* GaAlNSb [Pmn21]: r2SCAN+D3(BJ) (remark: doubtful: the cell's symmetry or starting geometry may have kept it from a lower structure) volume 18.7 Å³ per atom
* NiW3 [Fm-3m]: PET-OMat-S (machine-learned potential) lowest optical phonon at the zone centre (negative if imaginary) 117.0 cm⁻¹
* MoRh3Al2 [P4/mmm], +1.5% uniaxial strain along [001], other dimensions held: r²SCAN mean distance to the nearest neighbour 2.602 Å, shortest distance from Mo to its first shell of neighbours 2.770 Å, longest distance from Mo to its first shell of neighbours 2.867 Å
* Ir4Zn3Si [I4/mmm]: PET-MAD-S 1.6 (machine-learned potential) bulk modulus 225 GPa